Computed values

Cs2 O4 Pu1 in I4/mmm | r²SCAN+U | Pu spin moment magnitude (with SOC): 1.69 μB
Am1 Bi1 Ca1 O6 Sr1 in P-1 | r²SCAN | Am spin moment magnitude (with SOC): 3.90 μB
Br8 In1 Pu2 Rb1 in P2/m | r²SCAN+rVV10 | Pu spin moment magnitude (with SOC): 4.61 μB
Pb1 Pu1 Rb2 Te4 in P2/m | r²SCAN+rVV10 | Pu spin moment magnitude (with SOC): 4.35 μB